First-principles data

Within PET-MAD-S 1.6 (machine-learned potential), moissanite-6H (SiC) (started as P63mc) is found to have a ΔE relative to the ZB phase of 3.00 meV/atom.
Within PBE+D3(BJ), ZnSe (P63/mmc, no. 194) is found to have a ΔE relative to the ZB phase of 249.2 meV/atom.
Within PBE+D2, BP (P63/mmc, no. 194) is found to have a ΔE relative to the ZB phase of 469.1 meV/atom.
wurtzite GaP (P63mc, no. 186) was studied in DFT-PBEsol (remark: doubtful: it includes the strain energy of another functional's geometry), where its ΔE relative to the ZB phase equals 7.84 meV/atom.
Within DFT-PBEsol, CdS (P3121, no. 152) is found to have a ΔE relative to the ZB phase of 87.95 meV/atom.
rock-salt MgSe was studied in HSE06+D3(BJ) (remark: doubtful: it includes the strain energy of another functional's geometry), where its ΔE relative to the ZB phase equals -82.04 meV/atom.
Within GFN1-xTB (tight binding), InP (P63/mmc, no. 194) is found to have a ΔE relative to the ZB phase of 109.8 meV/atom.
GaAs (P63/mmc) was studied in LDA (VWN) (remark: doubtful: it includes the strain energy of another functional's geometry), where its ΔE relative to the ZB phase equals 297.9 meV/atom.
rock-salt CdSe was studied in DFT-PBE (remark: doubtful: it includes the strain energy of another functional's geometry), where its ΔE relative to the ZB phase equals 144.8 meV/atom.
Within PET-OMat-S (machine-learned potential), AlP (P63/mmc, no. 194) is found to have a ΔE relative to the ZB phase of 272.1 meV/atom.
wurtzite ZnTe (P63mc) was studied in PET-MAD-S 1.6 (machine-learned potential), where its ΔE relative to the ZB phase equals 7.39 meV/atom.
Within PET-OMAD-S (machine-learned potential), AlSb (P63/mmc, no. 194) is found to have a ΔE relative to the ZB phase of 135.7 meV/atom.